When C14H22O4 in P21 is calculated with r²SCAN+rVV10, the hole eff. mass (a direction) is 8.7 m_0 and the effective mass of holes in the b direction is 16 m_0. When monoclinic LaGaSe₃ in #12 is calculated with r²SCAN+rVV10, the effective mass of holes in the b direction is 0.51 m_0, the effective mass of holes at an angle of 29° to [101] is 0.97 m_0 and the effective mass of holes at an angle of 23° to [101̄] is 1.3 m_0. When CsSrCuBr4 in P21/m is calculated with r²SCAN+rVV10, the effective mass of holes in the b direction is 1.3 m_0, the valence-band hole effective mass at an angle of 5° to a is 13 m_0 and the mh* (5° from c*) is 46 m_0. We ran r²SCAN+rVV10 on monoclinic CsAgInBr₆ in #5 and found that its effective mass of holes in the b direction is 18 m_0, its hole effective mass at 10° from the a* axis is 30 m_0 and its mh* (10° from c) is 35 m_0. When monoclinic AgGe₂O₂(AsO₄) in #15 is calculated with r²SCAN, the mh* (14° from c*) is 1.6 m_0, the valence-band hole effective mass at an angle of 14° to a is 4.5 m_0 and the effective mass of holes in the b direction is 6.3 m_0. We ran r²SCAN+U on monoclinic K₃UCl₇ in #8 and found that its mh* (4° from c*) is 20 m_0 and its effective mass of holes in the b direction is 34 m_0. When tetragonal Rb₄Mg₃H₁₀ in #139 is calculated with r²SCAN, the ab-plane hole mass is 0.84 m_0. We ran r²SCAN+rVV10 on triclinic C₈H₁₂O₃ in #2 and found that its valence-band hole effective mass at an angle of 3° to a is 6.5 m_0 and its mh* (5° from c*) is 8.6 m_0.